First-principles data

* Si dangling bond (backed by three Si) with added H near the interface of SiO2 on Si0.75Ge0.25(001) strained to Si, in the Si0.75Ge0.25, 0.8 Å away from interface 2: HISS (remark: one site in one model; shallow levels aren't counted; a lower structure may be missing) sole stable charge state within the Si0.75Ge0.25 band gap 0.00 e